First-principles data

[r2SCAN+D3(BJ)] GaAl₃PAs₃ (Cm, monoclinic), (010)-plane biaxial strain: -1.5%: strain energy per atom = 5.355 meV/atom, average in-plane stress (σ_xx + σ_yy)/2 (tensile > 0) = -2.636 GPa
[r²SCAN] RuIn₃ (P4₂/mnm, tetragonal), strained +1.2% in shear between [001] and [110]: strain energy per atom = 0.665 meV/atom, stress in shear = 0.790 GPa
[MACE-MPA-0 (machine-learned potential)] MgZn7O8 (P3m1), +3% biaxial strain in the (0001) plane, other dimensions held: strain energy per atom = 18.89 meV/atom, average in-plane stress (σ_xx + σ_yy)/2 (tensile > 0) = 7.553 GPa
[GGA-PBEsol] CdGaAsS (R3m, rhombohedral), (0001)-plane biaxial strain: +1%: strain energy per atom = 1.276 meV/atom, average in-plane stress (σ_xx + σ_yy)/2 (tensile > 0) = 1.235 GPa